Computed values

tetragonal HfSiO4 (space group I41/amd), Sn dopant on a Hf site (Sn_Hf), charge +1, spin 1/2, about C1 symmetry by DD-PBE0 on HSE06 geometries -> N↑ − N↓ summed over all Hf atoms -0.02 electrons, N↑ − N↓ summed over all O atoms 1.03 electrons, N↑ − N↓ summed over all Si atoms -0.01 electrons, N↑ − N↓ summed over all Sn atoms 0.00 electrons
monoclinic HfO2 (space group P21/c), Sr–W defect pair (Sr_Hf–W_Hf), charge -1, spin 1/2, about C1 symmetry by r2SCAN on HSE06 geometries -> N↑ − N↓ summed over all Hf atoms 0.04 electrons, N↑ − N↓ summed over all O atoms 0.24 electrons, N↑ − N↓ summed over all Sr atoms 0.00 electrons, N↑ − N↓ summed over all W atoms 0.72 electrons
ordered Hf0.5Zr0.5O2 (space group Pc), Mn dopant on a Hf site (Mn_Hf), polar orthorhombic phase, Hf and Zr in alternate (001) planes, charge -1, spin 2, about C1 symmetry by HSE06 hybrid DFT -> N↑ − N↓ summed over all Hf atoms 0.01 electrons, N↑ − N↓ summed over all Mn atoms 3.86 electrons, N↑ − N↓ summed over all O atoms 0.10 electrons, N↑ − N↓ summed over all Zr atoms 0.02 electrons
β-Si3N4 (space group P63/m), Hf on Si's site next to Si on N's site, charge -2, spin 1/2, on the N site with 3 Si at a mean 1.74 Å, about C1 symmetry by r2SCAN on HSE06 geometries -> N↑ − N↓ summed over all Hf atoms 0.17 electrons, N↑ − N↓ summed over all N atoms 0.28 electrons, N↑ − N↓ summed over all Si atoms 0.55 electrons